DFT results

Se replacing O (site 1 of 2) in SiO2 (Ibam) (4.17% Se) was studied in hybrid DFT (HSE06), where its a-axis lattice constant equals 5.220 angstrom, its lattice parameter b equals 10.96 angstrom, its length of lattice vector c equals 8.974 angstrom, its mean dopant–neighbour distance over the 2 closest atoms equals 2.216 angstrom and its relative change in mean atomic volume equals 4.787 %. Within DFT (PBEsol), a neutral Ge-on-Ni antisite (11-fold site) in HfNi3Ge2 (P63/mmc) (36-atom cell) is found to have a density of states N(E) averaged over approximately E_F ± 0.4 eV of 0.508 states/eV per atom.